DFT results

| Formula | Case | Functional | Remark | Result |
|---|---|---|---|---|
| TiCl₄ on Si-terminated C54 TiSi₂(111) with preadsorbed CH₃ (8.8 nm⁻²) | supercell area of 1.36 nm² | rev-vdW-DF2 | the surface itself rearranges; an adsorbed state may be short-lived; may include a further rebuilding of the surface | Bader net charge Q_ads -0.28 e; change in work function due to adsorption 0.89 eV; highest harmonic vibrational frequency of the adsorbate 474 cm⁻¹ |
| CH* + O* → OH* + C* on the Ir(100) surface | - | harmonic transition-state theory on RPBE//rev-vdW-DF2 | - | log₁₀(k_1/s⁻¹), forward step, per site with θ = 1 for each adsorbed reactant, T = 200 °C -2.4; log₁₀(k_1/s⁻¹), forward step, per site with θ = 1 for each adsorbed reactant, T = 300 °C 0.3; log₁₀(k_1/s⁻¹), forward step, per site with θ = 1 for each adsorbed reactant, T = 400 °C 2.1; log10 of the reverse reaction rate per site in s⁻¹ at unit coverages and 300 °C 0.9 |